Zr4Co2NiZn (R-3m, No. 166) by GGA-PBEsol => atomic volume 16.1 Å^3/atom
RhCd3Cu4 (I4/mmm, No. 139) by HSE => atomic volume 15.3 Å^3/atom
V2Sn (I4/mmm, No. 139) by mBEEF => atomic volume 15.5 Å^3/atom
CaPb2Te3 (Immm, No. 71), lattice parameters set to CaSn2Te3 values by r²SCAN => nearest-neighbor distance averaged over all atoms 3.176 Å, average of the 6 shortest interatomic distances from the Pb site 3.212 Å
YAsTe (Pnma), +4.5% shear strain between [001] and [100] by GGA-PBEsol => E_strained − E_unstrained 4.147 meV/atom, shear stress component 1.456 GPa
PdNi3S4 (P-43m, No. 215) by GGA-PBEsol => calculated bandgap energy 0.00 eV
TlBiCl6 (R-3m, No. 166) by GGA-PBEsol => calculated Eg^dir 0.451 eV
FeRhPdGa (F-43m, No. 216) by OFR2 => density of states N(E) averaged over approximately EF ± 0.2 eV 0.802 states/eV per atom, mean carrier speed at the Fermi energy 2.577 10⁵ m/s, spin polarization ratio near the Fermi energy -59.49 %, highest spin moment of any atom 3.043 Bohr magnetons